GdV<sub>2</sub>Al<sub>20</sub> (space group Fd-3m, no. 227) by DFT (r2SCAN) -> mean atomic volume 16 Å³/atom
BaCoSn<sub>3</sub> (space group I4mm, no. 107) by DFT (r2SCAN) -> mean atomic volume 25 Å³/atom